{"formula": "Ag1 O3 Zr1", "sg": "P21/c, no. 14", "xc": "r2SCAN", "formation energy per atom [eV atom⁻¹]": -2.27}